Simulation summary

the dissociation of adsorbed RhF$_{2}$ into adsorbed RhF and F on the Al/Rh-terminated RhAl(110) surface was studied in harmonic transition-state theory on RPBE//rev-vdW-DF2 (remark: further bonds break past the saddle), where its log10 of the forward rate constant in s⁻¹ (200 °C) equals 9.1, its log10 of the forward rate constant in s⁻¹ (300 °C) equals 9.8, its log10 of the forward rate constant in s⁻¹ (400 °C) equals 10.4 and its log10 of the backward rate constant in s⁻¹ (300 °C, per site at unit coverages) equals 8.1.

the dissociation of adsorbed SiHCl$_{2}$ into adsorbed SiCl$_{2}$ and H on Rh(211) was studied in harmonic transition-state theory on rev-vdW-DF2 (remark: this method missed its lab check on barriers; the saddle is mainly another motion than the bond's breaking), where its log10 of the forward rate constant in s⁻¹ (200 °C) equals 9.8, its log10 of the forward rate constant in s⁻¹ (300 °C) equals 10.3, its log10 of the forward rate constant in s⁻¹ (400 °C) equals 10.6 and its log10 of the backward rate constant in s⁻¹ (300 °C, per site at unit coverages) equals 1.5.

Within harmonic transition-state theory on r²SCAN+rVV10//rev-vdW-DF2, the dissociation of adsorbed Ti(NH)Br into adsorbed Ti(NH) and Br on the N/Ti-terminated TiN(100) surface (remark: the same calculation in rev-vdW-DF2 missed its lab check on barriers) is found to have a log10 of the forward rate constant in s⁻¹ (200 °C) of -2.3, a log10 of the forward rate constant in s⁻¹ (300 °C) of 0.3, a log10 of the forward rate constant in s⁻¹ (400 °C) of 2.2 and a log10 of the backward rate constant in s⁻¹ (300 °C, per site at unit coverages) of 12.7.

the conversion of adsorbed CCHCHCHCHCC and adsorbed oxygen into adsorbed CCHCHCCHCC and adsorbed OH on Mo(110) was studied in harmonic transition-state theory on r²SCAN+rVV10//rev-vdW-DF2 (remark: the same calculation in rev-vdW-DF2 missed its lab check on barriers), where its log10 of the forward rate constant in s⁻¹ (200 °C, per site at unit coverages) equals -3.3, its log10 of the forward rate constant in s⁻¹ (300 °C, per site at unit coverages) equals -0.4, its log10 of the forward rate constant in s⁻¹ (400 °C, per site at unit coverages) equals 1.6 and its log10 of the backward rate constant in s⁻¹ (300 °C, per site at unit coverages) equals 6.4.

the dissociation of Al(N(CH$_{3}$)$_{2}$)3I* into Al(N(CH$_{3}$)$_{2}$)3* and I* on Al/Sc-terminated Al$_{3}$Sc(111) was studied in harmonic transition-state theory on RPBE//rev-vdW-DF2, where its log10 of the forward rate constant in s⁻¹ (200 °C) equals 13.0, its log10 of the forward rate constant in s⁻¹ (300 °C) equals 13.1, its log10 of the forward rate constant in s⁻¹ (400 °C) equals 13.1 and its log10 of the backward rate constant in s⁻¹ (300 °C, per site at unit coverages) equals 4.3.

Within harmonic transition-state theory on optB88-vdW//rev-vdW-DF2, CHC* dissociation to CH* and C* over Si-terminated tetragonal MoSi$_{2}$ (112) (remark: the same calculation in rev-vdW-DF2 missed its lab check on barriers; a much lower path may exist) is found to have a log10 of the forward rate constant in s⁻¹ (200 °C) of -8.0, a log10 of the forward rate constant in s⁻¹ (300 °C) of -4.2 and a log10 of the forward rate constant in s⁻¹ (400 °C) of -1.6.

CH$_{3}$N(CH$_{2}$)CH$_{3}$(ads) → N(CH$_{3}$)$_{2}$(ads) + CH$_{2}$(ads) on Al-terminated theta-CuAl$_{2}$(001) was studied in harmonic transition-state theory on r²SCAN+rVV10//rev-vdW-DF2 (remark: the same calculation in rev-vdW-DF2 missed its lab check on barriers), where its log10 of the forward rate constant in s⁻¹ (200 °C) equals 4.4, its log10 of the forward rate constant in s⁻¹ (300 °C) equals 6.1, its log10 of the forward rate constant in s⁻¹ (400 °C) equals 7.3 and its log10 of the backward rate constant in s⁻¹ (300 °C, per site at unit coverages) equals -6.4.

Within harmonic transition-state theory on rev-vdW-DF2, the reaction cyclo[C(CHC)CH(O)CHCCCH]* → cyclo[C(CH)CH(O)CHCCCH]* + C* on Ru(10-11) (remark: this method missed its lab check on barriers) is found to have a log10 of the forward rate constant in s⁻¹ (200 °C) of 1.9, a log10 of the forward rate constant in s⁻¹ (300 °C) of 3.8, a log10 of the forward rate constant in s⁻¹ (400 °C) of 5.2 and a log10 of the backward rate constant in s⁻¹ (300 °C, per site at unit coverages) of 0.4.

Within harmonic transition-state theory on rev-vdW-DF2, the reaction BF* + H* → HF* + B* on Ir(111) (remark: this method missed its lab check on barriers; the saddle is only one stage's, and another may be higher; DFT didn't follow the whole path) is found to have a log10 of the forward rate constant in s⁻¹ (200 °C, per site at unit coverages) of -11.0, a log10 of the forward rate constant in s⁻¹ (300 °C, per site at unit coverages) of -6.8, a log10 of the forward rate constant in s⁻¹ (400 °C, per site at unit coverages) of -3.8 and a log10 of the backward rate constant in s⁻¹ (300 °C, per site at unit coverages) of 11.4.

the reaction Ni(iPr-amd)* → Ni* + iPr-amd* on Ni/Si-terminated NiSi(111) (iPr-amd: N,N'-diisopropylacetamidinate) was studied in harmonic transition-state theory on optB88-vdW//rev-vdW-DF2 (remark: the same calculation in rev-vdW-DF2 missed its lab check on barriers; DFT didn't follow the whole path), where its log10 of the forward rate constant in s⁻¹ (200 °C) equals 0.2, its log10 of the forward rate constant in s⁻¹ (300 °C) equals 2.4, its log10 of the forward rate constant in s⁻¹ (400 °C) equals 3.9 and its log10 of the backward rate constant in s⁻¹ (300 °C, per site at unit coverages) equals 2.4.

CNC(CH₂)NC(ads) → CH₂CNC(ads) + CN(ads) on Co(0001) was studied in harmonic transition-state theory on r²SCAN+rVV10//rev-vdW-DF2 (remark: the same calculation in rev-vdW-DF2 missed its lab check on barriers), where its log10 of the forward rate constant in s⁻¹ (200 °C) equals -0.8, its log10 of the forward rate constant in s⁻¹ (300 °C) equals 1.5, its log10 of the forward rate constant in s⁻¹ (400 °C) equals 3.1 and its log10 of the backward rate constant in s⁻¹ (300 °C, per site at unit coverages) equals 2.4.

Within harmonic transition-state theory on RPBE//rev-vdW-DF2, *SiFCH₃ → *SiCH₃ + *F on CoSi₂(111) (Si-terminated) is found to have a log10 of the forward rate constant in s⁻¹ (200 °C) of 4.2, a log10 of the forward rate constant in s⁻¹ (300 °C) of 5.7, a log10 of the forward rate constant in s⁻¹ (400 °C) of 6.8 and a log10 of the backward rate constant in s⁻¹ (300 °C, per site at unit coverages) of 5.4.